Calculated properties

compound, space group, system, method, result
Pd8TeS, P-4, "-2.4% biaxial strain parallel to (001), zero out-of-plane strain", r²SCAN+SOC, N(E) within ~0.2 eV of EF 0.427 states/eV per atom; strain energy 19.84 meV per atom; ⟨σ∥⟩ (tension positive) -8.839 GPa
ZrRhPdAu, Pmmm, -, BEEF-vdW, N(E) within ~0.2 eV of EF 0.304 states/eV per atom; average vF 2.791 10⁵ m/s
Sc3S2, R-3m, under uniaxial strain of -1.2% in the [0001] direction, SCAN+rVV10, N(E) within ~0.2 eV of EF 0.842 states/eV per atom
MoRu2Si, P4/mmm, -, LDA, N(E) within ~0.2 eV of EF 0.609 states/eV per atom; average vF 5.115 10⁵ m/s